Computed values

| Formula | Symmetry | System | Method | Remark | Result |
|---|---|---|---|---|---|
| tetragonal Nb6WFe | I4/mmm | - | r2SCAN+SOC | - | orbital moment μL of W for spins parallel to the a axis -0.007 μ_B |
| orthorhombic Zr2PtSi | Amm2 | - | r²SCAN | - | electric field gradient (EFG) Vzz at platinum nuclei 15.8 ×10²¹ V/m²; electric field gradient asymmetry η at the platinum nucleus 0.85; electric field gradient (EFG) Vzz at silicon nuclei 0.37 ×10²¹ V/m²; electric field gradient asymmetry η at the silicon nucleus 0.20 |
| In6S7 | P21/m | holes | r2SCAN+SOC | The undoped crystal's own electrons and holes change the coefficient by 10 μV/K or more up to 10¹⁸ per cm³ at 600 K and up to 10¹⁹ at 900 K, and the second set's often at heavier doping and lower temperature too. Those values, of which some even have their sign reversed, hang on the gap, and on giving electrons and holes the same relaxation time. r2SCAN usually makes a gap too narrow. HSE06 gives these bands a gap of 0.81 eV | 900 K Seebeck coefficient when doped to 1e+18 carriers per cubic centimeter -18 μV/K |
| Bi4Si3O12(110) on top of InGaP2(112) [zincblende (110)] | - | - | r2SCAN+rVV10 with HSE06 band edges | this method missed its lab check | conduction-band edge of the film above that of the substrate 0.77 eV |
| orthorhombic Hf2ZrNiPt2Al3 | Amm2 | - | r²SCAN | - | electric field gradient (EFG) Vzz at hafnium nuclei 12.6 ×10²¹ V/m²; electric field gradient asymmetry η at the hafnium nucleus 0.62; absolute value of the nuclear quadrupole coupling constant of hafnium 1026 MHz; maximum hafnium nuclear quadrupole resonance (NQR) frequency 211 MHz |
| rhombohedral NiIr3 | R-3m | - | r²SCAN | - | electric field gradient (EFG) Vzz at nickel nuclei 0.56 ×10²¹ V/m²; absolute value of the nuclear quadrupole coupling constant of nickel 2.17 MHz; maximum nickel nuclear quadrupole resonance (NQR) frequency 1.09 MHz |
| LaAgSnTe3 | P21/m | holes | r2SCAN+SOC | The undoped crystal's own electrons and holes change the coefficient by 10 μV/K or more up to 10¹⁸ per cm³ at 900 K, and the second set's often at heavier doping and lower temperature too. Those values hang on the gap, and on giving electrons and holes the same relaxation time. r2SCAN usually makes a gap too narrow. HSE06 gives these bands a gap of 1.11 eV | (S²σ/τ)_max at T = 900 K 15 ×10¹⁰ W/(m K² s) |
| orthorhombic SrGa2B2O7 | Cmcm | at 300 K | r²SCAN | - | intragrain lattice thermal conductivity along a for a grain size of 100 nm 2.1 W/m·K |